{"compound": "reaction Al(dmap)Cl2* → AlCl2* + dmap* on Al/Ni-terminated NiAl(110)", "system": "dmap: 1-dimethylamino-2-propoxide", "method": "RPBE//rev-vdW-DF2", "remark": "this method puts whole depositions too far uphill; an adsorbate has partly split", "reaction energy (each species adsorbed separately) [eV]": 0.84}
{"compound": "monoclinic hafnium dioxide", "system": "rhenium-on-hafnium substitution, net spin 0 μB at charge -3 and 1 μB at charge -4, in a metastable form at charge -3", "method": "HISS", "remark": "one charge is never the lowest (negative U); a lower electronic state was found; the host also self-traps holes; such values missed their lab check", "vertical emission energy if radiative (hole capture at charge -4) [eV]": 3.94, "vertical photoionization energy (hole release from charge -3) [eV]": 6.07}
{"compound": "non-crystalline SiO2 of normal mass density from a bond-switching simulation", "system": "one CO molecule, at one cell's bottleneck, in a ring of 7 Si and 7 O atoms, centred 2.36 Å from the nearest atom of the undisturbed glass, closest contact C to O 2.57 Å", "method": "rev-vdW-DF2 on r²SCAN+rVV10 geometries", "remark": "not checked against measurements; the glass is a bond-switching model", "barrier to permeation (highest point of the easiest path through the glass, relative to the free gas) [eV]": 0.54, "barrier to diffusion (highest point of the easiest path through the glass, relative to the lowest site) [eV]": 0.80}
{"compound": "NiAs-type CuSn", "space_group": "P6_3/mmc", "method": "r²SCAN+SOC", "remark": "not checked against measurements", "Fermi surface area summed over both spins [Å⁻²]": 33.0, "mean Fermi velocity [×10⁵ m/s]": 12.7, "density of states at the Fermi level [states/(eV atom)]": 0.310}
{"compound": "MoF6 adsorbed on β-Si3N4(0001) with 6.0 F and 6.0 NH per nm²", "system": "coverage 0.67 per nm², intact", "method": "r²SCAN+rVV10", "remark": "the gap nearly closes, so it's sensitive to the cell and method", "deformation energy of the surface [eV]": 0.01, "deformation energy of the adsorbate [eV]": 0.02, "interaction energy of the deformed adsorbate and surface [eV]": -0.43, "nonlocal dispersion term of the adsorption energy [eV]": -0.25}
{"compound": "Ba2TiO4 (Ruddlesden-Popper)", "system": "(001) film at -2% biaxial strain, space group I4/mmm, the ideal Ruddlesden-Popper cell's axes a ≤ b", "method": "PBEsol on r²SCAN+rVV10 geometries", "remark": "this method missed its lab check", "optical permittivity along a": 5.42, "optical permittivity along b": 5.42, "optical permittivity along c": 4.98}
{"compound": "the gas-phase dissociative electron attachment e⁻ + InMe(OAc) → In(OAc)⁻ + CH3", "method": "ωB97M-V//ωB97X-D3(BJ)", "remark": "not checked against measurements", "thermochemical threshold energy at 0 K [eV]": 0.56}
{"compound": "a 5-atom Mo cluster on bare TiN(111), ending in Ti", "system": "lowest form found, unreacted with the surface", "method": "DFT (PBEsol)", "remark": "the same calculation in r2SCAN+rVV10 missed its lab check; includes a change of the slab's own moment; the program warned about an electronic state; the slab's magnetism may be an artefact", "binding energy per atom against isolated adatoms (positive if bound) [eV]": 1.05, "energy to detach one atom as an isolated adatom [eV]": 1.20}
{"compound": "rock-salt MgO with 2 Ba for Mg in 16 formula units", "system": "one quasi-random cell, stress-free, space group Fmm2, pseudocubic axes a ≤ b ≤ c, single domain at 0 K and fixed strain", "method": "r²SCAN+rVV10 with PBEsol's Born charges and ε∞", "remark": "not checked against measurements; the rock-salt cell is partly reconstructed; r2SCAN+rVV10 misses the rise in permittivity seen in real (Be,Mg)O films", "permittivity between fields of ±1 MV/cm (along c)": 12.4, "polarization induced by 1 MV/cm (along c, in the stiffer sense) [μC/cm²]": 1.00, "energy density stored at 1 MV/cm (along c, in the stiffer sense) [J/cm³]": 0.49, "polarization induced by 1 MV/cm (along c, in the softer sense) [μC/cm²]": 1.02, "energy density stored at 1 MV/cm (along c, in the softer sense) [J/cm³]": 0.52}
{"compound": "bond-breaking step NH3* → NH2* + H* on oxygen-precovered molybdenum (110), 10.7 O nm⁻²", "system": "1.12 nm² cell", "method": "r²SCAN+rVV10//rev-vdW-DF2", "remark": "the same calculation in rev-vdW-DF2 missed its lab check on clean surfaces' barriers; the layer rearranges into a lower form than its reference; the layer has a lower arrangement that the search missed; the barrier may be too high, as the path starts above the reactants' lowest state", "reverse activation barrier from the separately adsorbed products [eV]": 1.60}
{"compound": "the gas-phase reaction Sn(OEt)4 → Sn(OEt)3 + OEt", "method": "CCSD(T)//PBE0-D3(BJ)", "remark": "not checked against measurements", "bond dissociation enthalpy at 298 K [kJ/mol]": 329.7}
{"compound": "clean Cu(111)", "system": "reaction HfCp(NMe2)3 → Hf(C5H5)(NMe2)2* + NMe2* (HfCp(NMe2)3 = (cyclopentadienyl)tris(dimethylamido)hafnium) at a full inhibitor layer of trichloro(propyl)silane (bound by Si(nPr)Cl3 → SiC3H7Cl2* + Cl*; 2.0 per nm²), 1.48 nm² cell, gas at 10 Pa", "method": "transition-state theory on optB88-vdW//r²SCAN+rVV10", "remark": "not checked against measurements; an unconfirmed saddle; the inhibitors move aside, over an unknown barrier; with estimated vibrations", "log10 of the rate constant of the reaction from the adsorbed state in s⁻¹ (250 °C)": -4.5}
{"compound": "an isolated pair of neutral Ba and Au atoms", "system": "lowest electronic state found, spin-unrestricted", "method": "scalar-relativistic r²SCAN", "expectation value of S² (0.4 Å apart)": 3.76, "expectation value of S² (0.45 Å apart)": 3.76, "expectation value of S² (0.5 Å apart)": 0.76, "expectation value of S² (0.6 Å apart)": 3.76, "expectation value of S² (0.7 Å apart)": 3.76, "expectation value of S² (0.8 Å apart)": 8.76}
{"compound": "bare Si(100) in the p(2×2) buckled-dimer reconstruction", "system": "reaction SiH4 → SiH3* + H*, 1.18 nm² cell", "method": "HSE06-D3(BJ)//r²SCAN+rVV10", "remark": "r2SCAN+rVV10 missed its lab check on barriers; a lower path may exist", "activation barrier (from the adsorbed state) [eV]": 0.32, "transition-state energy (relative to the separated reactants) [eV]": -0.25}
{"compound": "amorphous indium gallium zinc oxide with an atomic ratio of In:Ga:Zn = 2:1:3", "system": "H atom (neighbours Zn at 1.75 Å (which has 3 O), In at 2.11 Å (5 O), Zn at 2.20 Å (4 O); nearest O at 2.74 and 2.93 Å) at an O vacancy holding one H (charge 0; as H on metal; the missing O was bonded to 1 In and 3 Zn; nearest metals Zn at 1.9 Å, Zn at 2.2 Å, In at 2.2 Å, Zn at 2.4 Å and Zn at 3.2 Å)", "method": "DFT (r2SCAN)", "remark": "a learned potential made the glass; it may ionize in a larger cell; this form is never the stable one in HSE06", "net s spin on the atom (in its PAW sphere) [electrons]": 0.004}
{"compound": "cubic ruthenium aluminide", "space_group": "Pm-3m", "system": "vacancy-mediated migration of molybdenum, on Al's site, paired with a vacancy of Al, rich limits set by the pure elements or spontaneous vacancies, ignoring other compounds", "method": "DFT (r2SCAN)", "remark": "this method missed its lab check; the vacancy wasn't relaxed in its final electronic state; diffusion in real samples may be far faster", "activation energy of diffusion with equilibrium vacancies (Ru-rich) [eV]": 6.57, "activation energy of diffusion with equilibrium vacancies (Al-rich) [eV]": 7.99}
{"compound": "aqueous conversion of [LaF4(H2O)3]⁻ (distorted pentagonal bipyramidal, singlet) to [LaF4(H2O)]⁻ (trigonal bipyramidal, singlet)", "system": "balanced by liquid water", "method": "r²SCAN-D4/SMD//B3LYP-D4 with no outer waters", "remark": "not checked against measurements", "standard Gibbs energy change at 25 °C [kJ/mol]": -7.1}
{"compound": "zinc-blende SiGe", "space_group": "F-43m", "system": "Nb on Si's site, an ordered alloy, net spin 0 μB at charge +1 and 1 μB at charge 0", "method": "DD-r²SCAN", "remark": "one vibration describes it poorly; such values missed their lab check", "Huang Rhys factor (charge +1, from the geometry of charge 0)": 9.4, "effective phonon energy (charge +1, along the +1/0 configuration coordinate) [meV]": 14, "Huang Rhys factor (charge 0, from the geometry of charge +1)": 37, "effective phonon energy (charge 0, along the +1/0 configuration coordinate) [meV]": 13, "emission width at 0 K (electron capture at charge +1) [eV]": 0.04}
{"compound": "gas-phase dissociation GeMe3(SiH3) → GeMe3 + SiH3", "method": "PBE0-D3(BJ)//ωB97X-D3(BJ)", "remark": "not checked against measurements", "bond dissociation energy at 0 K [eV]": 3.08}
{"compound": "gas-phase dissociative electron attachment e⁻ + MoO2(NMe2) → MoO2⁻ + NMe2", "method": "B2GP-PLYP-D3(BJ)//ωB97X-D3(BJ)", "remark": "not checked against measurements", "thermochemical threshold energy at 0 K [eV]": 2.14}
{"compound": "amorphous Al2O3 with 7.2 OH/nm²", "system": "tricarbonyl(trimethylenemethane)ruthenium adsorbed on a full inhibitor layer of bis(dimethylamino)dimethylsilane (bound by SiMe2(NMe2)2 + H* → SiC4H12N* + C2H7N; 1.8 per nm²), 1.11 nm² cell", "method": "optB88-vdW//r²SCAN+rVV10", "remark": "not checked against measurements; one patch of a glass that a learned potential made; the slab has a lower form", "molecular adsorption energy (negative if bound) [eV]": -0.72}
{"compound": "an N vacancy near the interface of Si3N4 on the polar faces of Al0.25Ga0.75N", "system": "1.2 Å into the amorphous Si3N4 from interface 1, the metal face, (0001), of Al0.25Ga0.75N against Si3N4, at a site bonded to 1 Ga + 2 Si", "method": "hybrid DFT (HSE06)", "remark": "one site in one model; the glass itself may hold the carrier; this method missed its lab check; includes rebonding", "vertical level above valence band of Al0.25Ga0.75N (charge 0 to -1) [eV]": 4.32, "relaxation energy after the vertical transition (charge 0 to -1) [eV]": 1.17, "vertical level above valence band of Al0.25Ga0.75N (charge -1 to 0) [eV]": 1.59, "relaxation energy after the vertical transition (charge -1 to 0) [eV]": 1.56, "mass-weighted displacement ΔQ between the charge states (0/-1) [amu^½ Å]": 8.5}
{"compound": "reaction CH2C(CH)O* + O* → CH2C(C)O* + OH* on the Ru(10-11) surface", "method": "optB88-vdW//rev-vdW-DF2", "remark": "not checked against measurements", "reaction energy (each species adsorbed separately) [eV]": 0.21}
{"compound": "gas-phase ligand exchange Ru(Me-amd)2(CO)2 + AlH3 → RuH(Me-amd)(CO)2 + AlH2(Me-amd)", "system": "Me-amd: N,N'-dimethylacetamidinate", "method": "r²SCAN-D4//ωB97X-D3(BJ)", "remark": "not checked against measurements; one step's saddle wasn't found in DFT", "transition-state enthalpy at 298 K (relative to the separated reactants, singlet path, step 1 of 2) [kJ/mol]": -93.2}